Computed values

Within HSE06, a statistically disordered mixed crystal of Ni0.25Mn0.75TiO3 in R-3, #148 is found to have a calculated band gap of 3.3 eV.